Task: estimate the transition-state theory on optB88-vdW//r2SCAN+rVV10 result for the reaction [C5H7O2]* + Ru(tmm)(CO)3 → [C5H7O2]Ru(tmm)(CO)2* + CO (Ru(tmm)(CO)3 = tricarbonyl(trimethylenemethane)ruthenium) at a full inhibitor layer of acetylacetone (enol) (bound by Hacac → C5H7O2* + ½ H2; 2.5 per nm²), less one molecule per cell, on Ru (0001), bare (1.57 nm² surface unit cell, gas-phase pressure of 10 Pa) (remark: not checked against measurements; from a constrained structure, not a true saddle; the top may be a constrained point on the way into the layer; with estimated vibrations).
Answer: log10 of the forward rate constant from the adsorbed state (s⁻¹) at 250 °C 3.5

Q: What does transition-state theory on ωB97M-V//r2SCAN+rVV10 give for the reaction O-[C6H15Si]* + HfCp(NMe2)3 → O-Hf(C5H5)(NMe2)2* + [C6H15Si]NMe2 (HfCp(NMe2)3 = (cyclopentadienyl)tris(dimethylamido)hafnium) at a full inhibitor layer of butyl(dimethylamino)dimethylsilane (bound by SiMe2(nBu)(NMe2) + H* → SiC6H15* + C2H7N; 2.5 per nm²), less one molecule per cell, on amorphous HfO2 with 6.7 OH per nm² (1.19 nm² cell, gas at 10 Pa) (remark: not checked against measurements; from a constrained structure, not a true saddle; one patch of a glass that a learned potential made; with estimated vibrations)?
A: The log10 of the forward rate constant from the adsorbed state (s⁻¹) at 250 °C is -25.0.

Task: estimate the transition-state theory on rev-vdW-DF2//r2SCAN+rVV10 result for the reaction [C2H3O2]* + Hf(OiPr)4 → OiPr* + [C2H3O2]Hf(OiPr)3* (Hf(OiPr)4 = tetraisopropoxohafnium) at a full inhibitor layer of acetic acid (bound by AcOH → C2H3O2* + ½ H2; 7.4 per nm²) on W (110), bare (1.48 nm² surface unit cell, gas-phase pressure of 10 Pa) (remark: not checked against measurements; from a constrained structure, not a true saddle; with estimated vibrations).
Answer: log10 of the forward rate constant from the adsorbed state (s⁻¹) at 250 °C -60.3

Task: estimate the transition-state theory on ωB97M-V//r2SCAN+rVV10 result for the reaction O-[C3H9Si]* + Zr(NMe2)4 → O-Zr(NMe2)3* + [C3H9Si]NMe2 (Zr(NMe2)4 = tetrakis(dimethylamido)zirconium) at a full inhibitor layer of (dimethylamino)trimethylsilane (bound by SiMe3(NMe2) + H* → SiC3H9* + C2H7N; 2.8 per nm²), less one molecule per cell, on amorphous SiO$_2$ with 4.1 OH per 100 Å² of surface (1.45 nm² surface unit cell, gas-phase pressure of 10 Pa) (remark: not checked against measurements; one patch of a glass that a learned potential made; the slab has a lower form; with estimated vibrations).
Answer: log10 of the forward rate constant from the adsorbed state (s⁻¹) at 250 °C -10.7

Task: estimate the transition-state theory on optB88-vdW//r2SCAN+rVV10 result for the reaction [C2F3O2]* + Ru(tmm)(CO)3 → [C2F3O2]Ru(tmm)(CO)2* + CO (Ru(tmm)(CO)3 = tricarbonyl(trimethylenemethane)ruthenium) at a full inhibitor layer of CF3COOH (bound by CF3COOH → C2O2F3* + ½ H2; 5.6 per nm²), less one molecule per cell, on clean (100) surface of TiN (1.78 nm² surface unit cell, gas-phase pressure of 10 Pa) (remark: not checked against measurements; from a constrained structure, not a true saddle; its electronic state is in doubt; with estimated vibrations).
Answer: log10 of the forward rate constant from the adsorbed state (s⁻¹) at 250 °C -39.5

Task: estimate the transition-state theory on HSE06-D3(BJ)//r2SCAN+rVV10 result for the reaction [C5H7O2]* + AlMe2(OiPr) → Me* + [C5H7O2]AlMe(OiPr)* (AlMe2(OiPr) = isopropoxodimethylaluminium) at a full inhibitor layer of acetylacetone (enol) (bound by Hacac + OH* → C5H7O2* + H2O; 3.6 per nm²), less one molecule per cell, on amorphous Al$_2$O$_3$ with 7.2 OH per 100 Å² of surface (1.11 nm² surface unit cell, gas-phase pressure of 10 Pa) (remark: not checked against measurements; a higher saddle may lie on the way; one patch of a glass that a learned potential made; the slab has a lower form; with estimated vibrations).
Answer: log10 of the forward rate constant from the adsorbed state (s⁻¹) at 250 °C -0.2

Task: estimate the transition-state theory on optB88-vdW//r2SCAN+rVV10 result for the reaction MoO2Cl2 → MoOCl2* + O* on pristine Si–Co–Si trilayer-terminated CoSi$_2$(111) (1.10 nm² surface unit cell, gas-phase pressure of 10 Pa) (remark: r2SCAN+rVV10 missed its lab check on sticking probabilities; a higher saddle may lie on the way; other bonds change too; the adsorbed molecule has a nearly broken bond; with estimated vibrations).
Answer: log10 of the forward rate constant from the adsorbed state (s⁻¹) at 250 °C 5.4

Q: What does transition-state theory on rev-vdW-DF2//r2SCAN+rVV10 give for the reaction N-[C3H7Cl2Si]* + Ru(EtCp)2 → N-Ru(EtCp)* + [C3H7Cl2Si]EtCp (Ru(EtCp)2 = bis(ethylcyclopentadienyl)ruthenium) at a full inhibitor layer of trichloro(propyl)silane (bound by Si(nPr)Cl3 + H* → SiC3H7Cl2* + HCl; 2.6 per nm²) on amorphous Si3N4 with 4.3 NH2 and 4.3 NH per nm² (1.16 nm² cell, gas at 10 Pa) (remark: not checked against measurements; from a constrained structure, not a true saddle; its edge-sharing tetrahedra may be unusually reactive; one patch of a glass that a learned potential made; the slab has a lower form; with estimated vibrations)?
A: The log10 of the forward rate constant from the adsorbed state (s⁻¹) at 250 °C is -45.7.